formula & symmetry & method & result \\
\hline
InAl2PAs2 & Immm & HISS+SOC & near-Fermi-level density of states (DOS, window half-width ≈ 0.2 eV) 0.282 states/eV per atom \\
Cr$_2$InB & P6$_3$/mmc & DFT (PBEsol) & magnetization M 0.2 μ_B/atom \\